Relaxed structures from a DFT study of interstitial H in amorphous In-W oxide (In:W = 5:1)

They can include metastable forms and reference structures, such as a clean host or a free molecule. Learned potentials proposed many of the starting structures, and made any amorphous part.

A periodic cell (HIn50O105W10, charge +1), relaxed in r2SCAN:
166
Lattice="13.1715 0 0 0 13.1715 0 0 0 13.1715" pbc="T T T"
W 6.545 10.023 0.025
O 8.178 10.963 0.064
In 8.192 2.81 0.186
In 1.799 10.564 0.28
In 1.61 0.678 0.493
O 2.475 3.186 0.629
O 9.646 4.205 0.597
In 11.783 9.387 0.596
O 6.586 0.461 0.706
O 12.794 1.686 0.838
O 3.318 12.449 0.773
In 0.512 6.241 1.003
O 12.281 4.759 1.077
In 6.206 7.044 1.126
O 3.968 6.83 1.173
In 8.644 12.723 1.162
O 5.683 10.877 1.383
O 4.504 1.782 1.535
O 7.4 8.747 1.529
O 13.079 10.743 1.706
O 6.896 3.146 1.761
O 10.132 6.836 1.802
O 12.998 8.021 1.882
O 2.586 9.961 2.098
H 6.955 11.205 2.237
O 10.344 13.014 2.314
W 6.127 1.383 2.38
O 1.553 1.013 2.537
In 10.414 4.862 2.465
O 10.573 9.728 2.548
W 12.627 2.128 2.571
O 1.852 5.739 2.557
In 3.958 11.506 2.565
In 2.861 2.692 2.656
O 7.951 1.019 2.786
O 5.71 5.874 2.756
O 7.777 11.409 2.759
O 11.009 2.827 2.851
W 3.692 6.058 2.857
In 11.69 11.65 2.961
O 0.679 3.337 3.201
In 8.57 9.401 3.209
In 11.35 7.795 3.297
In 0.923 9.616 3.296
O 5.502 13.017 3.251
O 3.769 4.338 3.646
In 6.735 4.331 3.639
O 12.458 0.775 3.728
O 8.658 5.034 3.805
O 5.742 2.422 3.904
O 11.692 5.801 3.869
In 9.619 0.688 4.073
O 3.701 7.247 4.062
O 4.837 10.356 4.235
In 0.438 5.174 4.252
O 9.379 7.642 4.264
O 0.245 11.508 4.321
O 3.046 12.072 4.423
In 1.409 0.167 4.572
O 3.151 1.956 4.596
In 6.599 11.764 4.621
O 1.06 7.1 4.705
O 12.523 8.943 4.714
O 10.665 11.983 4.901
O 2.196 9.53 5.143
O 7.965 10.167 5.118
W 9.118 6.192 5.441
O 8.023 0.013 5.486
W 4.449 2.851 5.574
O 5.679 4.184 5.595
W 3.584 10.55 5.623
O 10.167 1.829 5.7
In 12.133 10.741 5.865
O 10.116 4.815 5.998
O 7.425 5.989 6.003
O 0.228 4.311 6.092
O 0.704 1.295 6.164
W 0.561 7.887 6.26
In 9.104 11.541 6.311
O 5.199 1.494 6.388
O 5.427 11.555 6.359
In 11.835 0.983 6.693
O 9.61 7.236 6.837
O 4.244 9.234 6.829
O 3.323 3.412 6.918
O 12.418 6.897 6.874
O 2.881 11.684 6.982
In 8.577 1.458 7.117
O 0.286 9.58 7.05
In 11.765 4.817 7.261
O 1.917 7.425 7.286
O 10.531 10.28 7.264
In 1.192 2.972 7.388
O 12.621 12.244 7.369
In 4.909 13.039 7.702
O 9.991 13.149 7.731
In 5.983 9.911 7.799
In 6.63 5.968 7.907
In 9.095 8.875 7.949
O 12.147 2.705 7.99
O 7.92 10.745 7.99
O 4.614 6.189 8.053
O 6.89 0.636 8.237
O 7.116 8.09 8.203
In 1.129 11.131 8.208
O 8.37 2.99 8.531
In 3.503 7.939 8.53
O 1.667 4.597 8.749
In 3.716 4.494 8.851
O 10.764 5.377 8.935
In 11.1 11.7 8.856
O 3.77 1.127 8.961
O 5.455 11.578 9.156
O 2.381 9.816 9.278
O 1.273 1.904 9.37
O 5.565 3.849 9.537
In 7.487 12.165 9.53
O 5.045 8.987 9.592
O 12.688 10.57 9.725
O 1.462 12.523 9.739
In 6.79 2.188 9.77
O 7.627 5.87 9.77
O 9.838 8.679 9.832
In 9.288 4.284 9.943
In 12.425 2.265 10.033
W 2.498 0.709 10.18
O 2.533 7.169 10.238
In 11.005 7.053 10.255
O 13.003 7.133 10.298
O 9.451 11.71 10.295
O 11.727 0.205 10.44
In 6.655 7.835 10.376
In 4.035 10.585 10.54
In 1.141 5.478 10.612
In 1.051 8.786 10.614
O 7.651 0.594 10.843
O 10.499 2.689 10.933
O 3.088 4.085 11.056
O 5.131 6.59 11.111
O 3.639 12.61 11.077
In 9.757 0.63 11.184
O 13.003 3.91 11.209
O 7.716 3.413 11.394
In 6.326 4.96 11.362
O 10.209 5.562 11.511
In 12.572 11.628 11.534
O 7.577 9.17 11.619
In 9.534 9.955 11.576
O 2.268 1.572 11.832
O 4.855 1.87 11.841
O 2.927 9.451 12.001
O 5.687 11.146 11.974
In 3.526 7.385 12.2
O 0.217 9.614 12.334
W 3.723 3.18 12.457
In 11.384 4.016 12.514
O 1.687 6.339 12.546
O 10.52 8.253 12.456
O 0.973 12.288 12.583
O 10.935 11.085 12.681
In 4.94 13.059 12.717
O 7.378 6.147 12.88
O 4.958 4.335 12.995
O 5.446 8.567 12.954
O 9.336 1.098 13.136
In 9.364 6.601 13.132

A periodic cell (HIn50O105W10, charge +1), relaxed in HSE06:
166
Lattice="13.1715 0 0 0 13.1715 0 0 0 13.1715" pbc="T T T"
W 6.548 10.043 0.04
O 8.168 10.975 0.078
In 8.208 2.825 0.187
In 1.792 10.559 0.277
In 1.61 0.679 0.498
O 2.489 3.116 0.619
O 9.662 4.208 0.583
In 11.785 9.39 0.58
O 6.561 0.445 0.735
O 3.31 12.462 0.802
O 12.811 1.681 0.858
O 12.272 4.823 1.01
In 0.52 6.265 0.992
In 6.227 7.064 1.115
O 3.989 6.849 1.152
In 8.62 12.736 1.178
O 5.665 10.863 1.389
O 7.395 8.766 1.537
O 4.517 1.768 1.61
O 13.046 10.734 1.71
O 6.915 3.116 1.757
O 10.096 6.829 1.805
O 12.984 8.029 1.86
O 2.555 9.988 2.1
H 6.947 11.203 2.253
O 10.32 12.992 2.33
W 6.131 1.363 2.406
In 10.421 4.872 2.447
O 1.86 5.779 2.538
O 1.548 1.015 2.553
W 12.655 2.121 2.581
O 10.559 9.711 2.555
In 3.949 11.502 2.584
In 2.868 2.678 2.664
O 5.72 5.868 2.708
O 7.954 1.005 2.805
O 11.07 2.865 2.83
W 3.7 6.064 2.822
O 7.763 11.406 2.77
In 11.658 11.626 2.955
O 0.7 3.346 3.19
In 8.564 9.409 3.209
In 11.348 7.789 3.271
In 0.902 9.637 3.29
O 5.512 13.012 3.28
O 3.775 4.347 3.567
In 6.736 4.334 3.6
O 12.453 0.781 3.73
O 8.649 5.045 3.813
O 11.734 5.806 3.804
O 5.795 2.421 3.926
O 3.74 7.222 4.041
In 9.596 0.638 4.093
In 0.446 5.165 4.248
O 9.382 7.638 4.261
O 4.823 10.38 4.255
O 0.21 11.499 4.314
O 3.022 12.065 4.427
In 1.384 0.138 4.575
O 3.201 1.974 4.6
In 6.58 11.744 4.643
O 1.085 7.059 4.748
O 12.54 8.917 4.704
O 10.643 11.934 4.89
O 2.203 9.513 5.122
O 7.952 10.165 5.11
W 9.099 6.213 5.433
O 8.02 13.157 5.509
W 4.481 2.853 5.579
O 5.646 4.218 5.55
W 3.555 10.539 5.638
O 10.173 1.791 5.694
In 12.12 10.726 5.861
O 10.142 4.874 5.965
O 7.416 5.985 6.003
O 0.706 1.299 6.148
O 0.224 4.306 6.09
W 0.554 7.878 6.26
In 9.097 11.52 6.31
O 5.257 1.539 6.422
O 5.389 11.579 6.381
In 11.851 0.983 6.695
O 9.548 7.263 6.827
O 4.251 9.242 6.835
O 3.343 3.401 6.915
O 12.422 6.895 6.88
O 0.27 9.576 7.031
O 2.803 11.622 6.959
In 8.606 1.446 7.124
In 11.763 4.808 7.249
O 1.899 7.462 7.307
O 10.521 10.282 7.269
In 1.204 2.975 7.376
O 12.611 12.237 7.352
In 4.988 13.075 7.725
O 10.005 13.146 7.726
In 5.966 9.942 7.824
In 6.638 6.077 7.891
O 12.158 2.701 7.983
In 9.095 8.891 7.975
O 7.913 10.752 7.985
O 4.627 6.188 8.091
O 7.111 8.14 8.245
In 1.093 11.101 8.225
O 6.934 0.644 8.253
O 8.402 2.984 8.529
In 3.497 7.938 8.537
O 1.7 4.582 8.744
In 3.742 4.47 8.841
In 11.094 11.712 8.848
O 10.758 5.372 8.914
O 3.754 1.069 8.952
O 5.487 11.595 9.179
O 1.273 1.879 9.349
O 2.36 9.815 9.308
In 7.519 12.169 9.539
O 5.524 3.78 9.627
O 5.024 9 9.596
O 12.657 10.598 9.725
O 1.446 12.51 9.74
In 6.845 2.205 9.771
O 7.592 5.872 9.751
O 9.863 8.662 9.834
In 9.287 4.296 9.936
In 12.431 2.271 10.023
W 2.482 0.684 10.167
In 11.025 7.038 10.221
O 2.542 7.169 10.242
O 13.013 7.127 10.304
O 9.463 11.704 10.292
In 6.63 7.858 10.414
O 11.727 0.226 10.459
In 1.157 5.473 10.597
In 1.074 8.759 10.643
In 4.028 10.587 10.552
O 7.7 0.612 10.82
O 10.51 2.706 10.93
O 3.057 4.061 11.049
O 5.138 6.599 11.135
O 3.616 12.594 11.084
In 9.778 0.649 11.2
O 12.996 3.925 11.169
O 7.731 3.438 11.4
In 6.322 4.963 11.357
O 10.206 5.582 11.488
In 12.574 11.636 11.53
O 7.576 9.212 11.604
In 9.543 9.945 11.567
O 2.24 1.546 11.805
O 4.815 1.832 11.883
O 2.938 9.444 12.02
O 5.675 11.155 11.997
In 3.527 7.381 12.206
O 0.228 9.617 12.325
W 3.706 3.163 12.434
In 11.391 4.05 12.48
O 1.688 6.348 12.535
O 10.508 8.262 12.476
O 0.949 12.279 12.623
O 10.945 11.066 12.655
In 4.916 13.039 12.742
O 7.389 6.166 12.867
O 5.485 8.578 12.941
O 4.934 4.311 12.964
O 9.307 1.093 13.139
In 9.374 6.6 13.122

A periodic cell (HIn50O105W10, charge -1), relaxed in r2SCAN:
166
Lattice="13.1715 0 0 0 13.1715 0 0 0 13.1715" pbc="T T T"
In 8.275 2.766 0.088
O 8.189 10.847 0.109
W 6.537 9.932 0.156
In 1.855 10.593 0.21
In 1.56 0.633 0.452
In 11.853 9.401 0.531
O 2.446 3.265 0.597
O 9.732 4.106 0.584
O 6.542 0.372 0.71
O 3.298 12.402 0.701
O 12.752 1.629 0.841
O 12.328 4.877 0.973
In 0.652 6.25 1.044
In 8.57 12.656 1.211
O 4.107 6.67 1.323
In 6.31 6.881 1.343
O 4.42 1.818 1.429
O 6.821 3.046 1.489
O 5.723 10.771 1.49
O 7.468 8.628 1.622
O 13.121 10.803 1.634
O 10.149 6.859 1.765
O 13.093 8.065 1.826
O 2.614 9.985 2.048
O 10.444 13.152 2.249
W 6.117 1.503 2.297
In 10.493 4.891 2.385
O 1.507 0.948 2.482
O 10.649 9.709 2.463
In 3.985 11.551 2.523
W 12.601 2.062 2.587
In 2.812 2.665 2.594
O 1.959 5.689 2.597
O 7.887 1.117 2.799
O 11.059 2.881 2.858
O 8.128 11.545 2.916
In 11.665 11.652 2.873
O 5.788 5.59 2.971
W 3.825 5.934 3.013
O 0.656 3.31 3.116
In 11.432 7.801 3.217
In 8.626 9.516 3.191
In 0.954 9.693 3.248
O 5.444 13.057 3.169
O 11.846 5.813 3.723
O 5.633 2.523 3.821
O 8.753 5.133 3.752
O 12.495 0.832 3.898
O 3.633 4.237 3.856
In 9.494 0.476 4.043
In 6.934 4.243 4.247
In 0.533 5.131 4.239
O 3.829 7.163 4.18
O 4.795 10.3 4.184
O 9.562 7.676 4.34
O 0.213 11.528 4.275
In 6.582 11.718 4.408
O 3.023 12.018 4.39
O 2.983 1.896 4.533
In 1.447 0.166 4.551
O 1.139 7.059 4.723
O 12.586 8.935 4.654
O 10.568 11.813 4.793
O 2.183 9.49 5.126
O 7.849 10.05 5.112
W 9.252 6.182 5.401
O 7.93 13.099 5.428
W 4.301 2.8 5.515
H 7.809 2.861 5.468
W 3.59 10.523 5.584
O 10.212 1.604 5.66
O 5.486 4.152 5.821
In 12.08 10.735 5.804
O 10.345 4.851 5.869
O 7.518 5.793 5.934
O 0.284 4.278 6.079
O 0.852 1.247 6.235
O 5.021 1.352 6.18
W 0.597 7.925 6.207
O 5.418 11.517 6.263
In 8.991 11.468 6.254
In 11.977 1.07 6.489
O 12.434 6.941 6.812
O 4.23 9.201 6.803
In 8.397 1.615 6.862
O 9.553 7.112 6.92
O 3.265 3.294 6.951
O 0.267 9.631 6.985
O 2.869 11.657 6.959
O 10.491 10.251 7.204
In 11.871 4.867 7.287
O 1.898 7.491 7.316
O 12.476 12.316 7.278
In 1.207 2.953 7.445
In 4.868 13 7.631
In 5.984 9.896 7.725
In 6.661 5.865 7.855
In 9.098 8.826 7.933
O 9.45 13.004 7.861
O 12.177 2.708 7.951
O 4.638 6.171 8.002
O 7.905 10.626 7.961
O 6.741 0.799 8.102
O 7.103 8.014 8.117
In 1.09 11.114 8.191
O 8.402 3.059 8.474
In 3.55 7.917 8.508
O 1.684 4.618 8.746
In 3.737 4.492 8.828
In 10.994 11.769 8.761
O 3.74 1.114 8.935
O 10.868 5.385 8.965
O 5.528 11.598 9.087
In 7.67 12.331 9.196
O 2.393 9.811 9.276
O 1.264 1.913 9.43
O 5.598 3.908 9.493
O 5.092 8.982 9.545
O 12.606 10.642 9.595
In 6.821 2.241 9.686
O 7.668 5.861 9.741
O 1.477 12.524 9.671
O 9.791 8.625 9.833
In 9.316 4.306 9.904
In 12.394 2.265 10.008
W 2.507 0.692 10.173
O 2.642 7.109 10.237
In 11.062 7.085 10.299
In 6.74 7.841 10.284
O 9.448 11.668 10.304
O 11.697 0.219 10.367
O 13.072 7.109 10.357
In 4.123 10.58 10.493
O 7.688 0.62 10.684
In 1.225 5.448 10.653
In 1.213 8.699 10.663
O 10.501 2.697 10.937
O 3.11 4.027 11.039
O 3.668 12.579 11.036
O 5.227 6.616 11.088
In 9.745 0.592 11.152
O 13.027 3.912 11.172
O 7.747 3.423 11.34
In 6.379 4.976 11.386
In 12.559 11.605 11.43
O 10.179 5.596 11.509
In 9.483 9.954 11.579
O 7.615 8.977 11.736
O 4.884 1.851 11.823
O 2.312 1.539 11.852
O 3.002 9.412 11.98
O 5.657 11.005 12.06
In 3.683 7.368 12.265
O 0.269 9.636 12.254
O 10.586 8.258 12.401
W 3.748 3.147 12.472
In 11.414 4.072 12.467
O 0.979 12.287 12.452
O 1.817 6.386 12.57
O 10.964 11.062 12.632
In 4.96 13.019 12.677
O 4.962 4.346 12.952
O 7.414 5.997 13.033
O 9.269 0.971 13.101
In 9.334 6.708 13.101
O 5.474 8.43 13.141

A periodic cell (HIn50O105W10, charge -1), relaxed in HSE06:
166
Lattice="13.1715 0 0 0 13.1715 0 0 0 13.1715" pbc="T T T"
In 8.3 2.778 0.081
O 8.168 10.853 0.111
W 6.53 9.944 0.156
In 1.841 10.586 0.218
In 1.561 0.634 0.449
In 11.849 9.387 0.514
O 2.457 3.204 0.59
O 9.748 4.12 0.574
O 6.514 0.346 0.734
O 3.281 12.409 0.724
O 12.771 1.637 0.847
O 12.331 4.898 0.928
In 0.655 6.254 1.037
In 8.541 12.661 1.216
O 4.123 6.68 1.311
In 6.319 6.899 1.32
O 4.431 1.79 1.514
O 6.83 2.992 1.461
O 5.687 10.754 1.474
O 7.45 8.647 1.621
O 13.084 10.776 1.644
O 10.121 6.835 1.78
O 13.074 8.055 1.796
O 2.585 10.017 2.06
W 6.127 1.485 2.308
O 10.406 13.112 2.254
In 10.509 4.885 2.382
O 1.509 0.964 2.482
O 10.629 9.684 2.463
In 3.979 11.559 2.545
W 12.64 2.076 2.581
In 2.827 2.659 2.599
O 1.97 5.718 2.587
O 7.888 1.108 2.822
O 11.106 2.897 2.837
O 5.798 5.609 2.936
O 8.091 11.54 2.902
In 11.634 11.627 2.863
W 3.832 5.938 2.991
O 0.686 3.323 3.122
In 11.439 7.795 3.195
In 8.614 9.538 3.169
O 5.455 13.047 3.189
In 0.94 9.722 3.254
O 11.893 5.815 3.664
O 5.679 2.529 3.836
O 3.654 4.242 3.809
O 8.756 5.11 3.787
O 12.497 0.836 3.856
In 9.488 0.449 4.048
In 6.909 4.283 4.243
In 0.546 5.133 4.244
O 3.854 7.141 4.168
O 4.782 10.326 4.206
O 9.592 7.653 4.343
O 0.189 11.536 4.266
In 6.577 11.71 4.421
O 3.003 12.017 4.401
In 1.435 0.16 4.542
O 3.017 1.9 4.531
O 12.605 8.927 4.642
O 1.158 7.038 4.76
O 10.557 11.775 4.778
O 2.192 9.484 5.123
O 7.855 10.048 5.088
W 9.248 6.2 5.398
O 7.938 13.071 5.433
W 4.327 2.787 5.505
H 7.809 2.853 5.537
W 3.574 10.521 5.604
O 10.227 1.565 5.654
O 5.475 4.159 5.798
In 12.077 10.744 5.8
O 10.387 4.924 5.859
O 7.498 5.805 5.908
O 0.292 4.302 6.092
O 0.841 1.278 6.192
O 5.042 1.366 6.2
W 0.598 7.935 6.205
In 8.991 11.451 6.246
O 5.393 11.529 6.285
In 11.987 1.082 6.501
O 12.444 6.963 6.819
O 4.239 9.209 6.812
In 8.411 1.613 6.855
O 3.283 3.288 6.93
O 9.459 7.135 6.919
O 0.258 9.646 6.964
O 2.823 11.613 6.953
O 10.488 10.258 7.203
In 11.886 4.881 7.295
O 1.887 7.535 7.327
O 12.463 12.329 7.266
In 1.224 2.963 7.429
In 4.922 13.018 7.652
In 6.693 6.009 7.808
In 5.966 9.93 7.759
O 12.196 2.718 7.949
O 7.899 10.639 7.946
O 9.451 12.996 7.855
O 4.67 6.169 8.04
In 9.105 8.854 7.964
O 6.77 0.804 8.112
O 7.101 8.079 8.167
In 1.073 11.085 8.213
O 8.451 3.037 8.494
In 3.544 7.91 8.514
O 1.734 4.608 8.738
In 3.777 4.465 8.807
In 10.99 11.786 8.752
O 3.727 1.063 8.929
O 10.859 5.403 8.949
O 5.545 11.607 9.107
In 7.705 12.337 9.192
O 2.373 9.808 9.311
O 1.267 1.891 9.396
O 5.537 3.81 9.621
O 5.062 8.987 9.554
O 12.582 10.675 9.589
In 6.876 2.25 9.68
O 7.621 5.858 9.709
O 1.457 12.515 9.677
O 9.836 8.628 9.834
In 9.32 4.317 9.896
In 12.407 2.267 9.999
W 2.491 0.672 10.16
O 2.648 7.108 10.24
In 11.081 7.082 10.297
In 6.696 7.844 10.32
O 9.461 11.665 10.302
O 11.699 0.235 10.384
O 13.082 7.102 10.366
In 4.111 10.579 10.51
In 1.243 5.444 10.634
O 7.733 0.633 10.663
In 1.234 8.672 10.697
O 10.524 2.709 10.941
O 3.071 4.012 11.039
O 3.637 12.565 11.044
O 13.027 3.926 11.134
O 5.22 6.609 11.118
In 9.763 0.605 11.161
O 7.771 3.446 11.345
In 6.365 4.961 11.374
In 12.555 11.603 11.428
O 10.19 5.597 11.49
In 9.481 9.945 11.572
O 7.595 9.029 11.7
O 2.267 1.52 11.82
O 4.824 1.807 11.869
O 3.001 9.403 12.005
O 5.639 11.013 12.069
O 0.273 9.633 12.248
In 3.68 7.365 12.279
W 3.722 3.136 12.446
In 11.428 4.083 12.441
O 10.562 8.245 12.417
O 0.941 12.27 12.503
O 1.817 6.392 12.566
O 10.969 11.029 12.61
In 4.931 12.992 12.702
O 4.939 4.315 12.927
O 7.417 6.021 13.009
O 9.243 0.964 13.097
In 9.355 6.662 13.105
O 5.494 8.436 13.119

A periodic cell (In50O105W10), relaxed in r2SCAN:
165
Lattice="13.1715 0 0 0 13.1715 0 0 0 13.1715" pbc="T T T"
W 6.528 10.02 0.131
O 8.173 10.925 0.097
In 8.2 2.756 0.182
In 1.798 10.565 0.233
In 1.548 0.635 0.482
O 2.45 3.235 0.605
O 9.666 4.126 0.602
In 11.801 9.37 0.582
O 6.548 0.442 0.67
O 3.279 12.407 0.734
O 12.745 1.611 0.901
O 12.261 4.824 1.031
In 0.529 6.256 0.992
O 3.948 6.769 1.18
In 6.211 7.03 1.173
In 8.648 12.647 1.254
O 4.452 1.792 1.42
O 5.692 10.868 1.456
O 7.404 8.726 1.574
O 6.855 3.134 1.703
O 13.085 10.762 1.676
O 10.105 6.822 1.799
O 12.999 8.025 1.882
O 2.562 9.929 2.058
W 6.092 1.353 2.308
O 10.475 13.158 2.324
In 10.413 4.856 2.443
O 1.512 0.964 2.527
O 10.595 9.698 2.516
In 3.936 11.47 2.526
W 12.599 2.062 2.643
In 2.841 2.672 2.603
O 1.831 5.726 2.561
O 7.896 1.064 2.786
O 5.687 5.832 2.779
O 11.045 2.862 2.905
W 3.679 6.035 2.873
In 11.649 11.614 2.931
O 8.115 11.537 2.955
O 0.652 3.32 3.139
In 8.563 9.481 3.212
O 5.451 13.014 3.194
In 11.328 7.779 3.287
In 0.904 9.634 3.276
In 6.74 4.267 3.598
O 3.709 4.324 3.686
O 5.617 2.42 3.802
O 8.646 5.008 3.787
O 11.698 5.79 3.848
O 12.508 0.869 4.003
In 9.482 0.465 4.103
O 3.691 7.251 4.052
In 0.435 5.145 4.231
O 4.795 10.294 4.191
O 9.365 7.621 4.275
O 0.201 11.515 4.309
O 3.042 12.027 4.387
O 3.075 1.951 4.543
In 6.584 11.681 4.469
In 1.465 0.16 4.574
O 1.066 7.056 4.73
O 12.521 8.918 4.7
O 10.556 11.836 4.861
O 2.168 9.504 5.127
O 7.834 10.043 5.161
W 9.105 6.157 5.431
W 4.411 2.83 5.51
O 7.926 13.129 5.509
O 5.73 4.083 5.565
W 3.579 10.513 5.597
O 10.157 1.616 5.747
In 12.071 10.722 5.847
O 10.12 4.767 5.958
O 7.431 5.943 6.036
O 0.201 4.238 6.054
W 0.547 7.89 6.246
O 0.906 1.245 6.269
O 5.075 1.414 6.283
In 8.985 11.43 6.307
O 5.409 11.517 6.285
In 12.013 1.069 6.475
O 9.644 7.164 6.841
O 4.225 9.197 6.806
O 3.337 3.441 6.883
O 12.422 6.88 6.869
O 0.252 9.601 7.024
O 2.856 11.655 6.951
In 8.525 1.417 7.119
In 11.754 4.804 7.24
O 1.891 7.462 7.301
O 10.493 10.232 7.253
O 12.478 12.31 7.31
In 1.235 2.995 7.415
In 4.868 12.99 7.658
In 5.972 9.866 7.757
O 12.164 2.679 7.944
O 9.478 12.905 7.948
In 6.632 5.866 7.958
O 4.614 6.181 8.018
In 9.093 8.784 7.955
O 7.891 10.598 8.004
O 6.757 0.721 8.192
O 7.103 8.001 8.199
In 1.087 11.128 8.189
O 8.368 2.983 8.517
In 3.511 7.922 8.517
O 1.681 4.62 8.739
In 3.728 4.503 8.845
In 11.021 11.711 8.821
O 3.733 1.121 8.929
O 10.799 5.328 8.953
O 5.494 11.567 9.108
O 2.372 9.816 9.261
In 7.619 12.227 9.331
O 1.263 1.947 9.425
O 5.611 3.91 9.47
O 5.051 8.968 9.569
O 12.646 10.602 9.657
O 1.439 12.553 9.666
In 6.762 2.19 9.766
O 7.669 5.842 9.808
In 9.288 4.254 9.948
O 9.792 8.604 9.856
In 12.383 2.248 10.001
W 2.485 0.709 10.164
O 2.571 7.133 10.232
In 11.02 7.024 10.269
O 13.022 7.117 10.29
O 11.688 0.192 10.404
In 6.69 7.845 10.356
O 9.456 11.639 10.357
In 4.079 10.578 10.508
In 1.155 5.456 10.624
In 1.106 8.748 10.616
O 7.673 0.577 10.753
O 10.485 2.658 10.953
O 3.105 4.041 11.045
O 3.62 12.584 11.031
O 5.174 6.595 11.116
In 9.735 0.571 11.207
O 12.991 3.896 11.182
O 7.705 3.382 11.399
In 6.357 4.964 11.398
O 10.196 5.543 11.52
In 12.528 11.594 11.493
In 9.491 9.919 11.609
O 7.57 9.078 11.713
O 4.873 1.848 11.779
O 2.294 1.536 11.86
O 2.931 9.435 11.967
O 5.646 11.092 12.026
In 3.572 7.387 12.211
O 0.213 9.604 12.292
O 10.546 8.227 12.447
W 3.731 3.138 12.46
In 11.387 4.005 12.506
O 1.702 6.367 12.533
O 0.951 12.276 12.504
O 10.932 11.055 12.697
In 4.91 13.034 12.672
O 4.964 4.306 12.974
O 7.384 6.071 12.969
In 9.352 6.614 13.122
O 5.415 8.548 13.052
O 9.274 0.999 13.156

A periodic cell (HIn50O105W10, charge +1), relaxed in r2SCAN:
166
Lattice="13.1715 0 0 0 13.1715 0 0 0 13.1715" pbc="T T T"
W 6.543 9.963 0.097
O 8.186 10.885 0.057
In 1.839 10.615 0.232
In 1.587 0.719 0.505
In 11.815 9.438 0.53
O 2.443 3.105 0.627
O 9.695 4.052 0.572
O 3.309 12.493 0.739
O 6.467 0.131 0.819
O 12.765 1.67 0.884
In 0.582 6.264 0.993
O 12.28 4.855 1.078
O 3.978 6.755 1.243
In 6.194 6.971 1.176
In 8.744 12.607 1.24
O 6.76 2.822 1.273
H 6.282 12.468 1.311
O 5.707 10.854 1.417
O 7.429 8.675 1.528
O 10.153 6.836 1.713
O 13.103 10.778 1.66
O 4.439 1.816 1.798
O 13.035 8.039 1.842
O 2.616 10.032 2.059
O 10.494 0.001 2.284
In 10.393 4.872 2.361
O 10.605 9.76 2.433
W 6.143 1.6 2.497
O 1.504 1.025 2.574
W 12.582 2.081 2.627
O 1.86 5.648 2.567
In 3.973 11.61 2.551
In 2.762 2.75 2.717
O 7.948 1.099 2.788
O 5.703 5.806 2.835
O 11.036 2.902 2.904
W 3.67 6.018 2.927
O 8.094 11.509 2.886
In 11.694 11.661 2.923
O 0.615 3.352 3.22
In 11.359 7.86 3.192
In 8.581 9.492 3.188
In 0.952 9.669 3.247
O 5.519 13.088 3.255
O 3.752 4.328 3.824
O 8.728 5.04 3.763
O 12.454 0.805 3.873
O 5.944 2.697 3.978
O 11.437 5.879 4.01
In 9.559 0.583 4.072
O 3.668 7.252 4.085
In 6.747 4.712 4.208
O 9.476 7.725 4.232
O 4.805 10.343 4.167
In 0.242 5.146 4.272
O 0.238 11.513 4.291
O 3.034 12.081 4.409
In 6.638 11.738 4.453
In 1.396 0.156 4.601
O 3.146 1.978 4.636
O 0.986 7.026 4.636
O 12.552 8.941 4.656
O 10.624 11.893 4.844
O 2.193 9.507 5.094
O 7.878 10.089 5.156
W 9.431 6.155 5.309
O 8.002 13.156 5.496
W 4.388 2.909 5.626
W 3.595 10.535 5.564
O 10.164 1.771 5.668
O 7.619 5.928 5.83
In 12.121 10.713 5.82
O 5.565 4.318 5.922
O 10.251 4.727 6.017
O 0.218 4.287 6.112
O 0.729 1.268 6.22
W 0.583 7.878 6.197
O 5.183 1.527 6.34
In 9.06 11.486 6.274
O 5.438 11.55 6.254
In 11.832 0.971 6.668
O 9.682 7.157 6.785
O 4.253 9.217 6.764
O 12.464 6.895 6.87
O 2.894 11.669 6.948
O 3.281 3.361 6.991
O 0.295 9.559 7.003
In 8.583 1.428 7.079
O 1.972 7.418 7.179
O 10.524 10.233 7.215
O 12.609 12.213 7.317
In 1.166 2.947 7.425
In 11.826 4.816 7.36
In 4.889 13.011 7.613
In 6.661 5.955 7.696
In 6.019 9.907 7.669
O 9.979 13.11 7.712
In 9.107 8.817 7.871
O 12.131 2.685 8.008
O 7.13 8.052 8.047
O 7.935 10.711 7.986
O 4.658 6.183 8.061
O 6.862 0.635 8.181
In 1.136 11.111 8.158
O 8.358 3.007 8.448
In 3.521 7.933 8.478
O 1.642 4.62 8.734
In 11.089 11.654 8.803
O 3.718 1.068 8.901
In 3.705 4.533 8.878
O 10.789 5.399 8.988
O 5.453 11.561 9.077
O 2.4 9.797 9.23
O 1.241 1.905 9.388
O 5.098 8.97 9.494
In 7.463 12.168 9.469
O 7.571 5.829 9.643
In 6.794 2.195 9.684
O 5.459 3.762 9.655
O 12.679 10.541 9.679
O 1.401 12.504 9.708
O 9.762 8.642 9.795
In 9.266 4.299 9.901
W 2.462 0.677 10.137
In 12.384 2.253 10.051
O 2.562 7.153 10.201
In 6.7 7.805 10.248
O 9.423 11.687 10.245
In 11.004 7.092 10.306
O 13.009 7.138 10.344
O 11.724 0.186 10.388
In 4.091 10.539 10.478
In 1.147 5.481 10.611
In 1.093 8.782 10.592
O 7.63 0.603 10.787
O 10.459 2.671 10.941
O 3.009 4.048 11.034
O 3.624 12.555 10.995
In 9.756 0.547 11.123
O 5.174 6.616 11.099
O 12.986 3.92 11.203
O 7.731 3.432 11.285
In 6.31 4.949 11.346
O 10.135 5.599 11.53
In 9.478 9.961 11.545
In 12.598 11.634 11.474
O 7.578 9.016 11.669
O 2.292 1.531 11.796
O 4.857 1.862 11.961
O 2.947 9.447 11.956
O 5.691 11.064 11.975
In 3.578 7.392 12.192
O 0.256 9.649 12.293
W 3.679 3.178 12.445
O 10.55 8.286 12.388
In 11.384 4.089 12.494
O 1.756 6.334 12.539
O 10.935 11.1 12.602
O 0.966 12.334 12.559
In 4.891 13.005 12.603
O 4.861 4.385 12.966
O 7.364 6.024 12.958
O 9.286 0.904 13.075
In 8.312 2.699 13.149
In 9.272 6.756 13.078
O 5.407 8.522 13.052
